DFT results

r2SCAN predicts that SrCePuN3 [P21/m] has an effective density of states for holes at T = 300 K of 5.8e+20 cm^-3, a splitting between the top valence band and the next same-spin band of 0.00 eV and a depth of the opposite-spin valence-band top below the VBM of 1.38 eV.